- Cu2GaBS4 in I-4: MACE-MPA-0+D3(BJ) (machine-learned potential) wavenumber of the lowest-lying optical phonon at the Brillouin zone centre (negative if imaginary) 82.41 cm⁻¹